First-principles data

| compound | symmetry | functional | rigidity modulus [GPa] | E-modulus [GPa] |
|---|---|---|---|---|
| Bi₃MnRh | #65 | r2SCAN+rVV10 | 13 | 35 |
| As₃FePdSe | #4 | DFT-PBEsol | 57 | 150 |
| Fe₈TaTi₇ | #221 | DFT-r2SCAN | 93 | 231 |
| Mn₂O₆Rh | #136 | DFT-r2SCAN | 112 | 295 |